According to MACE-MPA-0 (machine-learned potential), Pt4Pd3 (Immm) has an incompressibility of 207 GPa.

According to MACE-MPA-0 (machine-learned potential), Cs2Rb2K4PdPt3Te8 (P1) has an incompressibility of 21 GPa.

At the DFT-PBEsol level, NbMoW2 (Imm2) shows an incompressibility of 276 GPa.

According to MACE-MPA-0 (machine-learned potential), Ba2Ge2AsP3 (No. 5) has an incompressibility of 47 GPa.

According to DFT-PBEsol, Sr2PdAg3Zn4 (No. 115) has an incompressibility of 66 GPa.

According to PET-OMat-S (machine-learned potential), HfIrAl2 (No. 63) has an incompressibility of 145 GPa.

At the DFT-r2SCAN level, CaYPTe (No. 160) shows an incompressibility of 59 GPa.

According to DFT-PBEsol, Fe5Pt3PdNi (P4mm) has an incompressibility of 222 GPa.

According to DFT-PBEsol, Ca4Mg5Sc (No. 123) has an incompressibility of 30 GPa.

At the DFT-PBEsol level, LaNiCuSi2 (No. 129) shows an incompressibility of 129 GPa.

According to DFT-PBEsol, Ga5AlN3As3 (No. 157) has an incompressibility of 98 GPa.

According to PET-MAD-S 1.6 (machine-learned potential), TaWMoSi6 (No. 107) has an incompressibility of 184 GPa.

At the DFT-r2SCAN level, LiCuHPS4 (No. 1) shows an incompressibility of 32 GPa.

According to DFT-r2SCAN, InAl2GaP3As (No. 6) has an incompressibility of 80 GPa.

At the DFT-PBEsol level, NaLiSeO4 (No. 82) shows an incompressibility of 33 GPa.

At the MACE-MPA-0 (machine-learned potential) level, CoRuPt2Ni6Al6 (No. 44) shows an incompressibility of 177 GPa.